Si₃C₅ (space group P-43m, #215) | GFN1-xTB (tight binding) | shear modulus (Hill average) 172.0 GPa | Young's modulus (Hill average) 420.4 GPa | energy of mixing from Si and C in the Fd-3m structure 367.8 meV/atom | Poisson's ratio (Hill average) 0.222 | Vickers hardness (empirical estimate) 25.97 GPa | longitudinal speed of sound in a polycrystal 12.46 km/s
Al₂GaAsSb₂ (space group P3m1, #156) | PET-OMat-S (machine-learned potential) | shear modulus (Hill average) 30.86 GPa | Young's modulus (Hill average) 77.27 GPa | elastic constant C11 97.60 GPa | elastic constant C12 31.91 GPa | elastic constant C13 25.17 GPa | elastic constant C33 107.4 GPa